Computed values

- Al-terminated D023 Al3Zr(001) with a flat, clean surface, cut with its top layer 2.14 Å above the next (Al/Zr) layer, primitive surface cell: r2SCAN + Boltzmann transport (remark: this method missed its lab check on pure metals) degree of diffuse electron scattering, 1 - p (0 when purely specular) 0.048, one surface's contribution to (ρ − ρ0)d in a thick film 1.19 μΩ cm nm, 1 - p, unrelaxed (0 for a specular surface) 0.043, resistivity increase due to surface scattering times film thickness, per surface, for thick films with specularity set to zero 24.66 μΩ cm nm